| compound | case | functional | remark | result |
|---|---|---|---|---|
| α-cristobalite SiO2(101) with 4.9 single silanols per nm² | band of the Si-O stretch of OH bonded to Si (mixed with the motion of the slab's own bonds; 3 modes per cell) at the reacting site after the step O-H* + SiMe3(NMe2) → O-SiMe3* + HNMe2, 1.6 nm² cell | GGA-PBEsol | the product may have lower forms | mean bond length ⟨r⟩ of the stretching bonds 1.632 Å |
| β-Si3N4(0001) with surface densities of 6.0 nm⁻² for NH2 and 6.0 nm⁻² for NH | band of the antisymmetric Si-N stretch of NH bonded to two Si (one mode per cell) at the reacting site after the step N-H* + SiPh(OMe)3 → N-SiPh(OMe)2* + MeOH, 1.5 nm² surface cell | GGA-PBEsol | the product may have lower forms | mean bond length ⟨r⟩ of the stretching bonds 1.719 Å |
| Ir(111) (clean) | band of the C-C stretch of CH bonded to two C and Ir (mixed with the bend of CH bonded to two C and Ir; skeletal bend at Ir bonded to two C and 9 Ir; the lower in wavenumber of 2 such; one mode per cell) at the reacting site before the step C5H5* + H* → CpH (earlier: CpH dissociates at a bond to H), 1.0 nm² surface cell | GGA-PBEsol | - | mean bond length ⟨r⟩ of the stretching bonds 1.477 Å |
| Si(100)-(2×1):H with one H bonded to each Si of every dimer | band of the Ir-Si stretch of Si bonded to Ir and three Si (mixed with the motion of the slab's own bonds; one mode per cell) at the reacting site after the step Si-H* + Ir(acac)3 → Si-Ir(acac)2* + Hacac, 1.2 nm² surface cell | r2SCAN+rVV10 | the product may have lower forms | mean bond length ⟨r⟩ of the stretching bonds 2.308 Å; longitudinal interatomic force constant (Cartesian IFC) of the bond 9.6 eV/Å² |
| Ru(0001) (clean) | band of the C-H stretch of CH3 bonded to N (mixed with the antisymmetric C-H stretch of CH3 bonded to N; the 3rd highest in wavenumber of 7 such; one mode per cell) at the reacting site after the step Ta(NMe2)5 → Ta(NMe2)4* + NMe2*, 1.0 nm² surface cell | rev-vdW-DF2 | the product may have lower forms | mean bond length ⟨r⟩ of the stretching bonds 1.105 Å |
| Mo(110) (clean) | band of the C-H stretch of CH3 bonded to Ga and Mo (the lower in wavenumber of 2 such; one mode per cell) at the reacting site after the step GaMe3 → GaMe2* + Me*, 1.1 nm² surface cell | r2SCAN+rVV10 | the product may have lower forms | mean bond length ⟨r⟩ of the stretching bonds 1.107 Å; longitudinal interatomic force constant (Cartesian IFC) of the bond 25.5 eV/Å² |
| hydroxylated α-Al2O3(0001), with 15.3 bridging OH per nm² | band of the symmetric C-H stretch of CH3 bonded to C (one mode per cell) at the reacting site after the step O-SiMe3* + ZnEt2 → O-ZnEt* + SiMe3Et (earlier: SiMe3(NMe2) binds at O-H and loses NMe2 as HNMe2), 1.4 nm² cell | GGA-PBEsol | another conformer than in r2SCAN+rVV10; the product may have lower forms | mean bond length ⟨r⟩ of the stretching bonds 1.106 Å |
| hydroxylated monoclinic HfO2(-111), with 2.3 terminal OH and 2.3 bridging OH per nm² | band of the antisymmetric Mo-Cl stretch of Cl bonded to Hf and Mo (one mode per cell) at the reacting site after the step O-H* + MoOCl4 → O-MoOCl3* + HCl, 1.3 nm² cell | GGA-PBEsol | other bonds also changed, which the equation doesn't show; the product may have lower forms | mean bond length ⟨r⟩ of the stretching bonds 2.349 Å |